{"compound": "BaSrBi2O6", "space_group": "Cm", "method": "r²SCAN", "remark": "doubtful: the cell and its end members may not have kept one structure", "energy of mixing from BaBiO3 and SrBiO3 in the C2/m structure [meV/atom]": 4.981}